When a substitutional aluminum impurity at the silicon site next to a substitutional carbon impurity at the silicon site in quartz (silicon dioxide) (P3_221) (charge +1, spin 1, about C1 symmetry, nucleus: O with 1 Si at 1.68 Å and 1 Al at 1.81 Å, 4.07 Å from the atom with the most spin) is calculated with r²SCAN on HSE06 geometries (remark: in a test radical the isotropic part was over 25% off the all-electron value), the isotropic ¹⁷O hyperfine coupling a is -32.3 MHz and the axial ¹⁷O hyperfine coupling b (A∥ = a + 2b) is -42.6 MHz.
When a substitutional yttrium impurity at the hafnium site in monoclinic hafnia (charge 0, spin 1/2, about C1 symmetry, nucleus: O with 3 Hf at 2.04 to 2.16 Å, 2.74 Å from the atom with the most spin) is calculated with HSE06 (remark: a lower, rearranged state exists), the isotropic ¹⁷O hyperfine coupling a is -11.0 MHz, the axial ¹⁷O hyperfine coupling b (A∥ = a + 2b) is -10.9 MHz, the quadrupole coupling eQVzz/h of ¹⁷O is -1.39 MHz, the field-gradient asymmetry η is 0.79, the net spin on the atom (in its Voronoi cell) is 0.063 electrons and the net s spin on the atom (in its PAW sphere) is 0.002 electrons.